Formula	Space group	System	Functional	Remark	Result
amorphous In-Ga oxide (In:Ga = 3:1)	-	11 non-hydroxyl O atoms (those within 4 Å of the defect) at interstitial H (charge +1; as a hydroxyl; nearest metals Ga at 2.3 Å, In at 2.6 Å, In at 2.8 Å, In at 3.0 Å and In at 3.0 Å)	r²SCAN	not checked against measurements; a learned potential made the glass; without the cell's charged background, about 0.2 eV higher per unit of positive charge	mean initial-state O 1s binding-energy shift (relative to the same atoms without the defect) 0.00 eV
bare Ru(0001) versus amorphous Si3N4 with 4.3 NH2 and 4.3 NH per nm²	-	initial uptake of tetrakis(dimethylamido)titanium after the inhibitor acetic acid (100 Pa; a full layer wherever it stays), precursor at 10 Pa	transition-state theory on optB88-vdW//r2SCAN+rVV10 (no better than guessing on published processes)	r2SCAN+rVV10 missed its lab check on sticking probabilities; first steps on ideal surfaces, not a film's selectivity; one patch of a glass that a learned potential made; the slab has a lower form; this approach missed its lab check on selectivity; uptake on Ru(0001) is rough	log10 of the uptake rate on Ru(0001) over that on Si3N4 (150 °C) -38.2; log10 of the uptake rate on Ru(0001) over that on Si3N4 (250 °C) -31.3; log10 of the uptake rate on Ru(0001) over that on Si3N4 (350 °C) -26.6
α-gallium nitride	-	Fe replacing Ga, charge -1, spin 2, about Cs symmetry, nucleus: Ga with 4 N at 1.91 to 1.97 Å, 3.18 Å from the atom with the most spin, mean of 2 alike	HSE	the isotropic part lacks core polarization	isotropic ⁶⁹Ga hyperfine coupling a 3.72 MHz; axial ⁶⁹Ga hyperfine coupling b (A∥ = a + 2b) 0.62 MHz
clean (110) facet of Ta	-	reaction aniline → C6H6N* + H* (by C-H scission), 1.23 nm² cell, gas at 10 Pa	transition-state theory on rev-vdW-DF2//r2SCAN+rVV10	this method missed its lab check on sticking probabilities	Arrhenius activation energy of the reaction from the adsorbed state (250 °C) 0.38 eV; log10 of the rate constant of the reaction from the adsorbed state in s⁻¹ (250 °C) 9.1; log10 of the reverse rate constant in s⁻¹ (250 °C) 2.6; log10 of the reaction probability per collision (250 °C) 0.0
Y2O3 (amorphous)	-	reaction Y-O + HF → Y-F + H-O of one molecule with one Y-O bond, at one 2.32 Å bond picked for a low transition state, with the attacked Y bonded to 6 O, and the leaving O to 3 Y at angles of 96° and 131° to the bond	r2SCAN on r2SCAN+rVV10 geometries	the same calculation in r2SCAN+rVV10 missed its lab check on reaction energies; a learned potential made the glass; other bonds change too; the search is unsure in glasses with a metal; the molecule falls apart with no barrier	reaction energy (from the free gas and the empty glass, negative if favourable) -1.96 eV
4H-silicon carbide	P63mc, No. 186	P replacing Si, 4H polytype, quasi-cubic (k) Si site, charge +1	r²SCAN	-	distance from P to C (the 4 nearest C) 1.82 Å; stretching force constant between P and C (the 4 nearest C) 10.1 eV/Å²
wurtzite GaN containing 16.7 at.% lanthanum relative to total cations	-	stress-free, one quasi-random Ga40La8N48 cell, uniform polarization reversal through the layered hexagonal structure	r²SCAN	the same calculation in r2SCAN+rVV10 missed its lab check; real films switch at far lower fields	intrinsic coercive field from the path's steepest slope (forward) 33.1 MV/cm; intrinsic coercive field from the path's steepest slope (backward) 32.9 MV/cm
low-density a-InGaZnO4 model with ρ = 5.53 g·cm⁻³	-	In atom (bonded to 6 O; 3.30 Å from the defect) at interstitial H (charge +1; as a hydroxyl; nearest metals In at 2.6 Å, In at 2.6 Å, Zn at 2.8 Å, Ga at 3.0 Å and Ga at 3.0 Å)	HSE06 on r2SCAN geometries	such values missed their lab check, which had only other elements; a learned potential made the glass	quadrupole coupling C_Q of ¹¹⁵In -234 MHz
a-In2O3	-	O atom (bonded to 4 In at 2.10 to 2.39 Å), defect-free, quenched sample 3	HSE06 on r2SCAN geometries	such values missed their lab check; a learned potential made the glass	quadrupole coupling C_Q of ¹⁷O 2.93 MHz
clean (0001) facet of Ru	-	reaction [C2H3O2]* + HfCp2Cl2 → Cl* + [C2H3O2]Hf(C5H5)2Cl* (HfCp2Cl2 = dichlorobis(cyclopentadienyl)hafnium) at a full inhibitor layer of acetic acid (bound by AcOH → C2H3O2* + ½ H2; 7.6 per nm²), 1.57 nm² cell, gas at 10 Pa	transition-state theory on rev-vdW-DF2//r2SCAN+rVV10	not checked against measurements; from a constrained structure, not a true saddle; the final products' energy is unknown; with estimated vibrations	log10 of the net rate per site in s⁻¹, ignoring competing reactions (150 °C) -44.6; log10 of the net rate per site in s⁻¹, ignoring competing reactions (250 °C) -36.6; log10 of the net rate per site in s⁻¹, ignoring competing reactions (350 °C) -31.0
CH3CNCH3* dissociation to CH3NCCH2* + H* on the Al3Sc(111) surface exposing both Al and Sc	-	-	harmonic transition-state theory on rev-vdW-DF2	this method missed its lab check on barriers	log10 of the forward rate constant in s⁻¹ (200 °C) 5.3; log10 of the forward rate constant in s⁻¹ (300 °C) 6.6; log10 of the forward rate constant in s⁻¹ (400 °C) 7.5; log10 of the backward rate constant in s⁻¹ (300 °C, per site at unit coverages) 6.0
gaseous CHBr	-	name: bromomethylene	CCSD(T)//ωB97X-D3(BJ)	not checked against measurements	anion vertical detachment energy 1.67 eV
t-phase Hf0.5Zr0.5O2 (P42/nmc) with 6.25% Ga (cation-site basis) and 1.56% compensating O vacancies (O-site basis)	-	clamped to the polar phase's (001) plane at 0% biaxial strain, in its own lowest orientation, one quasi-random Hf15Zr15Ga2O63 cell	r2SCAN+rVV10	not checked against measurements; the tetragonal cell is distorted, and is tetragonal only on average	theoretical band gap (counting any defect levels) 4.61 eV
amorphous In-Ga-Zn oxide (In:Ga:Zn = 2:1:2)	-	In atom (bonded to 5 O at 2.09 to 2.24 Å), defect-free, quenched sample 3	r²SCAN	such values missed their lab check, which had only other elements; a learned potential made the glass	quadrupole coupling C_Q of ¹¹⁵In -165 MHz; field-gradient asymmetry η 0.70
nitrogen-on-oxygen substitutional defect in Ga2O3 (amorphous)	-	at an O site originally bonded to Ga at 1.82 Å, Ga at 1.84 Å, Ga at 1.89 Å	DD-PBE0	a learned potential made the glass; not checked against measurements, and a related check on crystals missed; a single hole may be bound too weakly; one site in one model	effective correlation energy U -0.38 eV
α-cristobalite SiO2(101) with 4.9 single silanols per nm²	-	surface O atom (bonded to Si, and to Hf of the adsorbate; 0.3 Å below the adsorbate-free surface's top heavy atom) beside the adsorbed product of the step O-Hf(C5H5)(NMe2)2* + H2O2 → O-Hf(C5H5)(NMe2)(OOH)* + HNMe2 (earlier: HfCp(NMe2)3 binds at O-H and loses NMe2 as HNMe2), coverage 0.61 per nm²	r2SCAN+rVV10	the product may have lower forms	bond length O-Si 1.59 Å; bond length O-Hf (to the adsorbate) 1.99 Å
N on O's site in amorphous In-Ga-Zn oxide (In:Ga:Zn = 3:1:1)	-	at an O site originally bonded to In at 2.10 Å, In at 2.18 Å, In at 2.23 Å, In at 2.40 Å, Fermi level at the conduction band minimum, against ½N2 and ½O2	HSE06 (relaxed in HSE06)	a learned potential made the glass; not checked against measurements, and a related check on crystals missed; one site in one model	formation energy (charge +1) 6.05 eV; formation energy (charge -1) 3.77 eV
dissociative electron capture by gaseous WCl2Br to give WClBr + Cl⁻	-	-	CCSD(T)//ωB97X-D3(BJ)	not checked against measurements; a ground state's spin is unsure	thermochemical threshold energy at 0 K 0.84 eV
hexagonal La2O3	P-3m1	vacancy of O, charge -2, spin 1, on the O site with 4 La at a mean 2.39 Å, about C3v symmetry	PBEsol on HSE06 geometries	-	net spin on all the La atoms 1.24 electrons; net spin on all the O atoms 0.76 electrons
Σ25 (534)[11-2] symmetric tilt grain boundary in bcc W	-	-	PBEsol + Landauer transport	the same calculation in r2SCAN missed its lab check	specific resistance 1.19 fΩ m²; mean electron reflection probability 52.4 %; Landauer conductance per area 0.4394 ×10¹⁵ S/m²
amorphous phase of In-Ga-Zn-O with 4:1:1 cation stoichiometry	-	In atom (bonded to 5 O; 3.79 Å from the defect) at interstitial H (charge +1; as a hydroxyl; nearest metals In at 2.6 Å, In at 2.6 Å, In at 2.7 Å, In at 3.2 Å and In at 3.5 Å)	r²SCAN	such values missed their lab check, which had only other elements; a learned potential made the glass; the structure isn't a minimum in HSE06	quadrupole coupling C_Q of ¹¹⁵In -345 MHz; field-gradient asymmetry η 0.89
F⁻-induced Ge–H bond scission in the SiGe model cluster Ge(SiH3)2F–H in water	-	3 further explicit waters, etchant at 1 mol/L, associative path	ωB97M-V/C-PCM//B3LYP-D4	this method missed its lab check; the change with temperature is unreliable; ωB97M-V's barriers for Ge and SiGe are far above those from measured etch rates	log10 of the Eyring rate per bond in s⁻¹ (80 °C, 1 mol/L of etchant) -10.6
amorphous In-Ga-Zn oxide (In:Ga:Zn = 10:1:1)	-	O atom (of a hydroxyl; neighbours Zn at 2.12 Å (which has 4 O), In at 2.19 Å (5 O), In at 2.20 Å (6 O); H at 0.982 Å; 0.98 Å from the defect) at interstitial H (charge +1; as a hydroxyl; nearest metals In at 2.5 Å, In at 2.6 Å, Zn at 2.8 Å, In at 3.1 Å and Ga at 3.3 Å)	r²SCAN	such values missed their lab check; a learned potential made the glass	quadrupole coupling C_Q of ¹⁷O -5.61 MHz; field-gradient asymmetry η 0.49
AlMe3 adsorbed on chlorinated α-Al2O3(0001), with 5.1 terminal Cl and 5.1 bridging OH per nm²	-	coverage 0.73 per nm², intact	rev-vdW-DF2//r2SCAN+rVV10	not checked against measurements; counts from the monomer, though the vapour can be largely dimers; at best metastable, as a reacted form is lower in r2SCAN+rVV10	adsorption energy (negative if bound) -0.44 eV